Compound; System; Functional; Remark; Result
amorphous indium gallium zinc oxide with an atomic ratio of In:Ga:Zn = 4:2:3; "O atom (bonded to 2 In and 1 Ga; to 1 In, 1 Ga and 1 Zn without the defect; 3.16 Å from the defect) at an O vacancy (charge 0; the missing O was bonded to 1 In, 1 Ga and 1 Zn; nearest metals In at 1.4 Å, Zn at 1.9 Å, Zn at 2.7 Å, Ga at 3.1 Å and In at 3.4 Å)"; r²SCAN; "not checked against measurements; a learned potential made the glass; with the core hole its sign may differ"; "initial-state O 1s binding-energy shift (relative to its element's mean in the defect-free film) 0.07 eV; initial-state O 1s binding-energy shift (relative to the same atom without the defect) -0.18 eV"
amorphous InGaZnO4 of low density (5.24 g/cm³); O atom (neighbours Ga at 1.83 Å (which has 4 O), Ga at 1.89 Å (5 O), Ga at 1.95 Å (5 O)), defect-free, quenched sample 1; r²SCAN; "not checked against measurements; a learned potential made the glass"; initial-state O 1s binding-energy shift (relative to its element's mean in the defect-free film) -0.06 eV